When an O atom (bonded to 1 In and 2 Zn; to 1 In, 1 Ga and 2 Zn without the defect; 2.59 Å from the defect) at an O vacancy holding one H (charge +1; as H on metal; the missing O was bonded to 2 In, 1 Ga and 1 Zn; nearest metals Ga at 1.8 Å, Zn at 2.2 Å, In at 2.6 Å, In at 2.8 Å and Ga at 3.3 Å) in InGaZnO4 quenched into the amorphous state at 270 K ps⁻¹ is calculated with r2SCAN (remark: not checked against measurements; a learned potential made the glass; without the cell's charged background, about 0.2 eV higher per unit of positive charge; with the core hole its sign may differ), the initial-state O 1s core-level shift (CLS) from the mean O binding energy in the defect-free film is -0.24 eV and the initial-state O 1s core-level shift (CLS) from the same atom's binding energy in the pristine structure is -0.81 eV.